K2Na2OSe (space group P4mm), -0.8% biaxial strain in the (100) plane / r2SCAN / lattice constant c: 7.021 Å / density: 2.742 g/cm³ / mean distance to the nearest neighbour: 2.684 Å / shortest distance from Na to its first shell of neighbours: 2.472 Å / longest distance from Na to its first shell of neighbours: 2.498 Å